formula & symmetry & case & method & remark & E$_{surf}$ [J m⁻²] \\
\hline
Pt-Cu-Al compound Pt$_{6}$Cu$_{5}$Al & #65 & (010) face, 11.7 Å slab & DFT (LDA) & doubtful: it includes the strain energy of another functional's geometry & 2.47 \\
calcium rhodium nickel silicide CaRhNiSi$_{2}$ & #119 & (100) face, 7.9 Å slab & DFT (LDA) & doubtful: it includes the strain energy of another functional's geometry & 1.74 \\
Ca-Ag-Ga compound CaAg$_{2}$Ga & #166 & (10-10) face, 7.8 Å slab & PET-OMat-S (machine-learned potential) & - & 0.61 \\
ScIrBi & F-43m & (110) surface, 9.0 Å film & DFT (PBEsol) & - & 1.18 \\
Pd-Au compound Pd$_{4}$Au$_{7}$ & #2 & (010) face, 9.7 Å slab & SevenNet-l3i5 (machine-learned potential) & - & 1.06 \\
ZrTaCSn(11-20) slab & #164 & 8.2 Å slab & HSE12s & doubtful: it includes the strain energy of another functional's geometry & 2.11 \\
CaZrP2 & R3m & (11-20) surface, 9.4 Å film & DFT (r2SCAN) & - & 1.21 \\
WPt3 & P63/mmc & (10-10) surface, 9.5 Å film & r²SCAN+D3(BJ)+SOC & - & 2.42 \\
chromium gold gallium carbide Cr$_{4}$AuGaC$_{2}$ & #187 & (11-20) face, 5.7 Å slab & DFT (PBEsol) & - & 2.60 \\
iron aluminum silicide Fe$_{8}$Al$_{2}$Si & #12 & (100) face, 10.0 Å slab & DFT (r2SCAN) & doubtful: it includes the strain energy of another functional's geometry & 1.96 \\
EuZnSbF(100) slab & #129 & 8.5 Å slab & hybrid DFT (HSE06) & doubtful: it includes the strain energy of another functional's geometry & 0.58 \\
GaAl$_{4}$AsSb$_{4}$(11-20) slab & #160 & 4.3 Å slab & PBEsol+D3(BJ) & doubtful: it includes the strain energy of another functional's geometry & 0.76 \\